RuAgSn4 (Fmmm), neutral Ag-on-Ru antisite, 24-atom cell, from the pure elements / PET-OMAD-S (machine-learned potential) / defect formation enthalpy ΔHf 1.02 eV
HfFe5 (No. 216), neutral Hf antisite on the Fe site (16-fold site), 24 atoms/cell / HSE06 hybrid DFT / density of states N(E) averaged over approximately EF ± 0.4 eV 0.231 states/eV per atom / spin polarization ratio near the Fermi energy 26.28 % / M_tot per cell 44.47 μ_B / largest atomic spin magnetic moment 3.166 μ_B
AuCu2In4 (No. 12) / PET-MAD-S 1.6 (machine-learned potential) / bulk modulus K 72 GPa
ScZnCrO4 (No. 74), neutral vacant Sc site, 28 atoms/cell / r2SCAN meta-GGA (remark: doubtful) / M_tot per cell 0.080 μ_B / largest atomic spin magnetic moment 1.967 μ_B
Hf3VC2As2 (No. 156), neutral vacant Hf site (site 3 of 3), 32 atoms/cell / r2SCAN meta-GGA / density of states N(E) averaged over approximately EF ± 0.4 eV 0.444 states/eV per atom
Na4Ag2I5Cl (C2/m) / MACE-MPA-0 (machine-learned potential) (remark: doubtful: the cell and its end members may not have kept one structure) / alloy formation enthalpy from the Immm parent compounds Na2AgCl3 and Na2AgI3 0.120 meV per atom
ordered In0.625Ga0.375N (No. 6), S replacing N (site 7 of 8), 1 out of 16 / HSE06 hybrid DFT / computed largest energy gap near the Fermi level 0.969 eV / computed highest occupied to lowest unoccupied eigenvalue gap 0.000 eV
Nb3C2(0001) surface (No. 167), 12.5-Å-thick slab / HSE06 hybrid DFT / workfunction 4.71 eV